| crystal | case | method | remark | intrinsic activation energy of the surface step, from the adsorbed reactant [eV] |
|---|---|---|---|---|
| the reaction SiH2OC(CF3)(CHC(CF3)(O))* → SiHOC(CF3)(CHC(CF3)(O))* + H* on Ru(0001) | - | optB88-vdW//rev-vdW-DF2 | the same calculation in rev-vdW-DF2 missed its lab check | 0.06 |
| reaction Mo(N(CH3)2)4* → Mo(N(CH3)2)3* + N(CH3)2* on Mo(110) precovered with 11.4 O per nm² | surface cell area 1.75 nm² | rev-vdW-DF2 | this method missed its lab check on clean surfaces' barriers; includes a transfer of charge that depends on the cell, and is probably overstated; an adsorbed state may be short-lived; it may split as it lands; the layer has a lower arrangement that the search missed; the saddle has no imaginary mode on a rigid slab; the layer rearranges into a higher form than its reference, and a lower one may exist; getting through the layer probably has a higher barrier | 0.27 |
| dissociation of cyclo[C(CCO)CCHCHCH]* into cyclo[C(C)CCHCHCH]* and CO* on Rh(211) | - | r²SCAN+rVV10//rev-vdW-DF2 | the same calculation in rev-vdW-DF2 missed its lab check; the slab's lower magnetic state isn't used | 0.37 |